At the HSE level, O interstitial defect in the vicinity of the monoclinic HfO2(001)/a-SiO2 interface (5.4 Å into the amorphous SiO2 from interface 2, bonded to 2 Si at charge 0, bonded to 2 Si at charge -2) (remark: one site in one model; the defect moves or rebonds away from this site; not converged with the cell's size; this method missed its lab check; includes rebonding) shows a mass-weighted displacement ΔQ between the charge states (0/-2) of 22.4 amu^½ Å.
At the HSE06//r2SCAN+rVV10 level, H_1 on clean InAs(110) (remark: the same calculation in r2SCAN+rVV10 missed its lab check on barriers) shows a hopping diffusion barrier in the easiest direction of 0.974 eV.
At the optB88-vdW//rev-vdW-DF2 level, the reaction Hf(CpH)(NH2)* → Hf(CpH)* + NH2* on Hf/N-terminated HfN(100) (remark: this method puts whole depositions too far uphill) shows a reaction energy (each species adsorbed separately) of 1.04 eV.
At the HSE06 ΔSCF on r2SCAN+rVV10 geometries level, a W atom (in Cl3W; bonded to 3 Cl, and to 4 Si of the surface) of reacted WCl5 (split into Cl3W (on Si) and 2 × Cl (on Si)) on pristine p(2×2)-reconstructed Si(100) with buckled dimers (coverage 0.85 per nm²) (remark: not checked against measurements; other products may be lower; less sure, as electrons probably drifted into a level that the hole pulls down; about the mean of a spin-split line; less sure for a transition metal in a compound) shows a core-level W 4f7/2 binding-energy shift (relative to W bonded to 6 F in gaseous WF6) of -8.85 eV.
According to r2SCAN ΔSCF, Ag_Zn–Sn_Zn in B4 zinc oxide (charge +1, atom: Sn with 5 O at 1.97 to 2.11 Å, part of the defect) (remark: such values missed their lab check, which had only other elements) has a core-level Sn 3d binding-energy shift (relative to Sn on Zn's site at charge +2) of -1.07 eV, an initial-state part of the Sn 3d shift (relative to Sn on Zn's site at charge +2) of -1.15 eV and a final-state (screening) part of the Sn 3d shift (relative to Sn on Zn's site at charge +2) of 0.08 eV.
At the r2SCAN+rVV10 level, a vacuum-separated ZrO2 (011) slab containing 8 cation planes and constructed from the non-centrosymmetric orthorhombic structure (space group Pca2_1) (polar axis c, with 1 × (O replaced by NH) on each face per 38 Å² cell) (remark: not checked against measurements; it may have no barrier to the lower form; only metastable) shows a mean bond length of O bound to 2 cations (at the polarization's negative face) of 2.05 Å, a mean Bader charge of O bound to 2 cations (at the polarization's negative face) of -1.31 e, a mean bond length of O bound to 3 cations (at the polarization's negative face) of 2.13 Å, a mean Bader charge of O bound to 3 cations (at the polarization's negative face) of -1.32 e, a mean bond length of OH bound to 2 cations (at the polarization's negative face) of 2.24 Å and a mean Bader charge of OH bound to 2 cations (at the polarization's negative face) of -0.72 e.
According to LAK ΔSCF on r2SCAN geometries, a Zn atom (neighbours O at 1.92, 1.96 and 1.97 Å; H at 1.64 Å; nearest metal Zn at 2.71 Å; 1.64 Å from the defect) at interstitial H (charge -1; as H on metal; nearest metals Zn at 1.6 Å, In at 1.9 Å, Zn at 2.2 Å, In at 3.2 Å and In at 3.2 Å) in a-In-Zn-O (cation ratio In:Zn = 1:1) (remark: not checked against measurements; a learned potential made the glass; usually not the lowest form at this charge; without the cell's charged background, about 0.2 eV higher per unit of positive charge) has a core-level Zn 2p binding-energy shift (relative to its element's mean in the defect-free film) of 0.00 eV.
According to r²SCAN, ruthenium (Fm-3m, No. 225) (under a constant hydrostatic pressure of 4 GPa, in tension along [111], other stresses relaxed, stress and strain counted from the hydrostatic state) has a true tensile stress (at 1% tensile strain) of 6.19 GPa and a true tensile stress (at 2.5% tensile strain) of 14.9 GPa.